Simulation summary

pyrite-type PtP2 (Pa-3), Ni substituting for Pt, 1 in 8 by r²SCAN → a 5.693 Å, avg. dopant–NN distance (6 neighbors) 2.324 Å, change in average atomic volume -1.533 %